Calculated properties

Formula & Functional & Remark & Migration barrier of the Ru vacancy [eV] & Migration barrier of the Ru self-interstitial [eV] \\
\hline
self-diffusion in bulk Ru & DFT (r2SCAN) & this method missed its lab check & 2.38 & 0.17 \\